Compound, Case, Theory, Remark, Formation energy at the electrode's Fermi level (against bcc Nb and hcp Hf) [eV]
substitutional Nb on the Hf site in the TiN(001)/m-HfO₂(010)/TiN(001) metal–insulator–metal stack, "interface 1, m-HfO₂ side, 3.1 Å from the electrode's surface plane, site bonded to 7 O, 9.4×10¹³ /cm²", DFT (PBEsol), one site in one model; includes another atom's leaving its site; includes a wider rearrangement of the stack; not checked against measurements, 3.07